| Crystal | Symmetry | Method | Magnetic moment per atom [μB per atom] |
|---|---|---|---|
| GdRuGe | Pnma | PBE+U | 2.4 |